Calculated properties

1. Tl-doped ZnO (P63mc, 1.39% of Zn sites substituted, 5.9×10²⁰ cm⁻³), neutral dopants in a periodic supercell, undoped r2SCAN lattice parameters, without SOC: LAK on r2SCAN geometries (remark: not checked against measurements; its carriers are neither clearly free nor bound) calculated mean position of the majority-spin Tl s level in the band gap with respect to the valence band top 1.40 eV, calculated minimum energy of the majority-spin Tl s impurity band in the band gap, measured from the valence-band edge 1.19 eV, calculated top of the majority-spin Tl s level in the gap above the valence band edge 1.47 eV, filling of the majority-spin thallium s level in the gap 92 %, share on Tl of the majority-spin Tl s level in the gap 31 %